Q: What does PBEsol on HSE06 geometries give for an oxygen substitutional paired with a magnesium substitutional in cubic diamond (C) (charge -1, spin 1/2, about Cs symmetry, nucleus: C with 4 C at 1.53 to 1.54 Å, 3.7 Å from the atom with the most spin, mean of 2 alike)?
A: The ¹³C isotropic hyperfine parameter a_iso is 12.6 MHz, the ¹³C anisotropic hyperfine parameter b (A∥ = a + 2b) is 1.41 MHz and the site spin magnetisation (Voronoi-cell integration) is 0.011 electrons.

Q: What does DD-PBE0 on HSE06 geometries give for a native carbon interstitial paired with a gallium substitutional on silicon in 4H-SiC (4H polytype, charge 0, spin 1/2, on the quasi-cubic site of Si, about Cs symmetry, nucleus: C with 1 C at 1.28 Å, 2 Si at 1.80 to 1.97 Å and 1 Ga at 2.20 Å, part of the defect and with the most spin, mean of 2 alike)?
A: The ¹³C isotropic hyperfine parameter a_iso is 85.7 MHz, the ¹³C anisotropic hyperfine parameter b (A∥ = a + 2b) is 27.9 MHz and the site spin magnetisation (Voronoi-cell integration) is 0.283 electrons.